First-principles data

With LDA on r2SCAN+rVV10 geometries, we obtain for a free-standing (-111) film of 6 cation layers cut from monoclinic (P21/c) ZrO2 (bare, doped with 2 Al for Zr and 1 O vacancy per 44 Å² cell, dopants in the second cation layer) (remark: the same calculation in r2SCAN+rVV10 missed its lab check; the doped film is only metastable with the dopants in the middle) an Al segregation energy with respect to the middle of the slab (negative values favor segregation) of -0.526 eV per Al.
Calculations on an unsupported (1̄11) nanosheet comprising 6 cationic layers of m-HfO₂ (P21/c) (bare, doped with 1 Al for Hf and 1 interstitial H per 44 Å² cell, dopants in the outermost cation layer) with PBEsol on r2SCAN+rVV10 geometries (remark: the same calculation in r2SCAN+rVV10 missed its lab check) yield an Al segregation energy with respect to the middle of the slab (negative values favor segregation) of -1.210 eV per Al.